Simulation summary

According to LDA, trigonal WMoS2Se2 [P3m1, no. 156] (remark: doubtful: it includes the strain energy of another functional's geometry) has a formation enthalpy of -0.9 eV per atom. According to PET-MAD-S 1.6 (machine-learned potential), tetragonal Hf2SeSCl4 [P4/mmm, no. 123] has a volume of 31 Å^3/atom. According to GGA-PBE, rhombohedral magnesium copper zinc oxide (MgCu2Zn2O5) [R3m, no. 160] has a formation enthalpy of -1.2 eV per atom. According to PET-OMat-S (machine-learned potential), orthorhombic strontium palladium gold germanide (Sr2PdAu3Ge4) [Ibam, no. 72] (Ibam chemical order, 50% hetero-pairs) has a Voigt–Reuss–Hill shear modulus of 22.16 GPa, an isotropic Young's modulus in the Voigt–Reuss–Hill (VRH) scheme of 59.88 GPa, a maximum phonon frequency at Γ (simulation cell) of 193.1 cm^-1, a ΔE vs. C222 order of -0.330 meV atom⁻¹, a Poisson's ratio (Voigt–Reuss–Hill average) of 0.351 and a polycrystalline longitudinal elastic wave velocity vl of 3.295 km s⁻¹.